DFT results

According to r2SCAN on r2SCAN+rVV10 geometries, Sb-substituted 2H-WS<sub>2</sub> (P63/mmc, 6.25% of the S sublattice, 2.3×10²¹ dopants/cm³) (layered bulk, neutral dopants in a periodic supercell, undoped r2SCAN+rVV10 lattice parameters, without SOC) (remark: not checked against measurements; its carriers are neither clearly free nor bound) has a share of the conduction band edge on Sb of 3.6 % and a spin splitting of the conduction band edge (minority minus majority) of 0.021 eV.